DFT results

At the DFT (r2SCAN) level, the Feᵢ defect in 4H-SiC (net magnetization 2 μB (q = +2), 3 μB (q = +1), metastable geometry for q = +2) (remark: a lower electronic state was found; such energies were too low in their lab check) shows a photon energy of vertical emission on electron capture at charge +2, if radiative of 2.14 eV and a vertical absorption energy for exciting a valence band electron to the defect at charge +2 of 0.46 eV.

At the DFT (r2SCAN) level, the Co_Zr defect in baddeleyite (ZrO₂) (total magnetic moment 4 μB for q = -1 and 3 μB for q = -2) (remark: such energies were too low in their lab check) shows a photon energy of vertical emission on electron capture at charge -1, if radiative of 1.57 eV and a vertical absorption energy for exciting an electron from the defect at charge -2 to the conduction band of 3.20 eV.

At the hybrid DFT (HSE06) level, Zn on Si's site in Si2N2O (space group Cmc21) (net spin 1 μB at charge -1 and 0 μB at charge -2) (remark: such energies were too low in their lab check) shows a photon energy of vertical emission on electron capture at charge -1, if radiative of 3.68 eV, a vertical absorption energy for exciting an electron from the defect at charge -2 to the conduction band of 5.44 eV, a vertical photoluminescence energy for hole capture at charge -2 of 1.16 eV and a vertical absorption energy for exciting a valence band electron to the defect at charge -1 of 2.92 eV.

According to hybrid DFT (HSE06), the Ptᵢ defect in β-Si₃N₄ (space group P6₃/m) (total magnetic moment 0 μB for q = +2 and 1 μB for q = +1) (remark: the spin is unsure; a lower electronic state was found; such energies were too low in their lab check) has a photon energy of vertical emission on electron capture at charge +2, if radiative of 3.78 eV and a vertical absorption energy for exciting a valence band electron to the defect at charge +2 of 1.99 eV.

According to hybrid DFT (HSE06), the Cᵢ defect in beta-Ga₂O₃ (space group C2/m) (total magnetic moment 0 μB for q = +2 and 1 μB for q = +1) (remark: one charge is never the lowest (negative U); the host also self-traps holes; such energies were too low in their lab check) has a vertical photoluminescence energy for hole capture at charge +1 of 2.28 eV.

At the HISS level, S on O's site in monoclinic HfO2 (space group P21/c) (on the O site with 3 Hf neighbours at a mean 2.08 Å, net spin 1 μB at charge +1 and 0 μB at charge 0) (remark: it has rearranged away from the named sites; one charge is never the lowest (negative U); the host also self-traps holes; such values missed their lab check) shows a vertical photoluminescence energy for hole capture at charge 0 of 0.88 eV and a vertical absorption energy for exciting a valence band electron to the defect at charge +1 of 3.59 eV.

At the hybrid DFT (HSE06) level, the S_O defect in ZnGaInO₄ (space group P2/m) (cations ordered, O site, first shell of 2 Ga + 2 Zn with mean distance 1.99 Å, m_tot = 1 μB at q = +3 and 0 μB at q = +2, metastable (not lowest-energy) state at q = +3) (remark: one charge is never the lowest (negative U); an unsure charge correction; such energies were too low in their lab check) shows a photon energy of vertical emission on electron capture at charge +3, if radiative of 1.80 eV and a vertical absorption energy for exciting a valence band electron to the defect at charge +3 of 1.22 eV.

At the hybrid DFT (HSE06) level, the Bᵢ defect in diamond cubic Si (total magnetic moment 1 μB for q = 0 and 0 μB for q = -1) (remark: one charge is never the lowest (negative U); such energies were too low in their lab check) shows a photon energy of vertical emission on electron capture at charge 0, if radiative of 0.11 eV, a vertical absorption energy for exciting an electron from the defect at charge -1 to the conduction band of 0.60 eV, a vertical photoluminescence energy for hole capture at charge -1 of 0.54 eV and a vertical absorption energy for exciting a valence band electron to the defect at charge 0 of 1.03 eV.

According to HISS, interstitial Co in α-Al2O3 (space group R-3c) (net spin 0 μB at charge +3 and 1 μB at charge +2, in a metastable form at charge +2) (remark: such values missed their lab check) has a photon energy of vertical emission on electron capture at charge +3, if radiative of 5.16 eV, a vertical absorption energy for exciting an electron from the defect at charge +2 to the conduction band of 8.48 eV, a vertical photoluminescence energy for hole capture at charge +2 of 0.96 eV and a vertical absorption energy for exciting a valence band electron to the defect at charge +3 of 4.29 eV.

At the HISS level, the K_Ga defect in wurtzite GaN (space group P6₃mc) (total magnetic moment 1 μB for q = +1 and 2 μB for q = 0) (remark: the spin is unsure; may be a broken-symmetry spin state; such values missed their lab check) shows a photon energy of vertical emission on electron capture at charge +1, if radiative of 2.16 eV, a vertical absorption energy for exciting an electron from the defect at charge 0 to the conduction band of 3.63 eV, a vertical photoluminescence energy for hole capture at charge 0 of 0.43 eV and a vertical absorption energy for exciting a valence band electron to the defect at charge +1 of 1.90 eV.

At the HISS level, the Fᵢ–Hᵢ center in alpha-quartz SiO₂ (space group P3₂21) (total magnetic moment 1 μB for q = -1 and 0 μB for q = -2) (remark: one charge is never the lowest (negative U); the pair isn't bound at some charges; such values missed their lab check) shows a photon energy of vertical emission on electron capture at charge -1, if radiative of 0.18 eV, a vertical absorption energy for exciting an electron from the defect at charge -2 to the conduction band of 5.15 eV, a vertical photoluminescence energy for hole capture at charge -2 of 3.82 eV and a vertical absorption energy for exciting a valence band electron to the defect at charge -1 of 8.80 eV.

According to hybrid DFT (HSE06), the Mn_Si defect in zinc-blende SiGe (space group F4̄3m) (ordered compound, not a random alloy, M_tot(q = -1) = 4 μB, M_tot(q = -2) = 5 μB) (remark: such energies were too low in their lab check) has a photon energy of vertical emission on electron capture at charge -1, if radiative of 0.32 eV, a vertical absorption energy for exciting an electron from the defect at charge -2 to the conduction band of 0.50 eV, a vertical photoluminescence energy for hole capture at charge -2 of 0.59 eV and a vertical absorption energy for exciting a valence band electron to the defect at charge -1 of 0.77 eV.

According to DD-r²SCAN, the Co_Hf defect in ZrHfO₄ (space group Pc) (total magnetic moment 5 μB for q = 0 and 4 μB for q = -1) (remark: the same atoms are lower as another defect; such values missed their lab check) has a photon energy of vertical emission on electron capture at charge 0, if radiative of 3.66 eV and a vertical absorption energy for exciting an electron from the defect at charge -1 to the conduction band of 6.03 eV.

At the hybrid DFT (HSE06) level, the C_N defect in wurtzite AlN (space group P6₃mc) (total magnetic moment 1 μB for q = 0 and 0 μB for q = -1) (remark: this level is far from its measurements; such energies were too low in their lab check) shows a photon energy of vertical emission on electron capture at charge 0, if radiative of 3.11 eV, a vertical absorption energy for exciting an electron from the defect at charge -1 to the conduction band of 4.67 eV, a vertical photoluminescence energy for hole capture at charge -1 of 0.93 eV and a vertical absorption energy for exciting a valence band electron to the defect at charge 0 of 2.49 eV.

At the DD-r²SCAN level, the Au_Ge defect in Ge-I (total magnetic moment 1 μB for q = 0 and 0 μB for q = -1) (remark: the spin is unsure; such values missed their lab check) shows a photon energy of vertical emission on electron capture at charge 0, if radiative of 0.41 eV, a vertical absorption energy for exciting an electron from the defect at charge -1 to the conduction band of 0.50 eV, a vertical photoluminescence energy for hole capture at charge -1 of 0.20 eV and a vertical absorption energy for exciting a valence band electron to the defect at charge 0 of 0.29 eV.